Calculated properties

Formula & Space group & System & experimental value & Functional & Remark & Result \\
\hline
K$_2$TaNb$_5$O$_{16}$ & P1, #1 & - & - & DFT (r2SCAN) & without LO-TO splitting & top zone-centre optical mode 903 cm-1 \\
ZnZrO3 & R-3 & - & - & SevenNet-0 (machine-learned potential) & - & G$_{VRH}$ 28.80 GPa; E$_{VRH}$ 81.29 GPa; elastic constant C$_{11}$ 252.6 GPa; elastic constant C$_{12}$ 149.3 GPa; elastic constant C$_{13}$ 100.6 GPa; elastic constant C$_{33}$ 193.9 GPa \\
zirconium dialuminide & P6/mmm, #191 & -4.5% [1$\bar{1}$00] uniaxial strain, lateral dimensions fixed & - & HSEsol & - & electronic DOS in a window of about ±0.2 eV centered on the Fermi energy 0.277 states/eV per atom; Fermi-surface average of v$_F$ 8.414 10⁵ m/s; E$_{strained}$ − E$_{unstrained}$ 28.63 meV/atom; uniaxial stress σ (positive in tension) -12.39 GPa \\
CdHg3SSe3 & Pm & - & - & DFT (r2SCAN) & - & formation energy from the elements -0.37 eV atom⁻¹ \\
Mg4Sb5As3 & P1 & - & - & MS2 & - & formation energy from the elements -0.21 eV atom⁻¹ \\
Cu2InGaSe4 & I-4 & - & - & PET-OMAD-S (machine-learned potential) & - & G$_{VRH}$ 23.03 GPa; E$_{VRH}$ 61.59 GPa; highest Gamma-point phonon wavenumber of the calculated cell 226.3 cm-1; energy of mixing ΔE$_{mix}$ (reference states: CuGaSe$_2$ and CuInSe$_2$, both in space group I$\bar{4}$2d) 3.379 meV/atom; Poisson's ratio (Voigt–Reuss–Hill average) 0.337; polycrystalline longitudinal sound velocity 4.049 km/s \\
discandium trisulfide & P$\bar{3}$m1, #164 & - & - & r2SCAN+D3(BJ) & - & mean atomic volume 21.4 A^3/atom \\
TaNbMoP$_3$ & Cm, #8 & - & - & PET-MAD-S 1.6 (machine-learned potential) & - & mean atomic volume 15.3 A^3/atom \\
TiPdCuIn & F$\bar{4}$3m, #216 & - & - & DFT (r2SCAN) & - & formation energy from the elements -0.41 eV atom⁻¹ \\
SnSi$_3$ & P2/m, #10 & - & - & DFT (r2SCAN) & - & transverse wave speed c$_T$ in a polycrystalline solid 3.791 km/s; Debye temperature from elastic constants 436.6 K \\
TiNbRu2 & Fm-3m & - & - & DFT (PBEsol) & without LO-TO splitting & top zone-centre optical mode 218 cm-1 \\
Ta$_2$TiSi$_3$C$_6$ & P3m1, #156 & applied [0001]–[11$\bar{2}$0] shear of +2.4% & - & MACE-MPA-0 (machine-learned potential) & - & E$_{strained}$ − E$_{unstrained}$ 1.135 meV/atom; shear stress 1.247 GPa \\
orthorhombic copper metagermanate & Pmma, #51 & - & - & r2SCAN+rVV10 & not the ground state & highest spin moment of any atom 0.713 μB \\
MgScZr$_2$ & P4mm, #99 & - & - & AM05 & - & formation energy from the elements -0.01 eV atom⁻¹ \\
Cd$_7$ZnTe$_8$ & P3m1, #156 & - & - & PET-MAD-S 1.6 (machine-learned potential) & without LO-TO splitting & top zone-centre optical mode 184 cm-1 \\
rutile-type chromium(IV) oxide & - & - & saturation moment per atom 0.67 μB (approximate) & r2SCAN+SOC & not the ground state & magnetic moment per atom 0.00 μB/atom \\